m-hafnium oxide, complex formed by a Ba dopant on a Hf site and a W dopant on a Hf site, charge -2, spin 1, about C1 symmetry, nucleus: Hf with 7 O at 2.06 to 2.27 Å, 3.41 Å from the atom with the most spin | r2SCAN on HSE06 geometries | site spin magnetisation (Voronoi-cell integration): 0.004 electrons
4H-silicon carbide in P63mc, complex formed by a Mg dopant on a Si site and a Si-on-C antisite, 4H polytype, charge +3, spin 1/2, on the quasi-cubic site of C and the quasi-cubic site of Si, about Cs symmetry, nucleus: Si with 3 C at 1.83 to 1.91 Å and 1 Mg at 2.37 Å, with the most spin, mean of 2 alike | r2SCAN on HSE06 geometries | site spin magnetisation (Voronoi-cell integration): 0.257 electrons